## monoclinic ZrO<sub>2</sub> (space group P2<sub>1</sub>/c, No. 14), complex formed by zirconium-site silicon and oxygen-site chlorine, charge 0, spin 1/2, on the O site with 3 Zr at a mean 2.09 Å, about C1 symmetry, nucleus: Zr with 7 O at 2.05 to 2.31 Å, 3.3 Å from the atom with the most spin
PBEsol on HSE06 geometries results
remark: hardly checked against measurements for such a metal; this charge is never the stable one; the orbital term is left out, and may be large; the isotropic part lacks core polarization
axial ⁹¹Zr hyperfine coupling b (A∥ = a + 2b): -1.48 MHz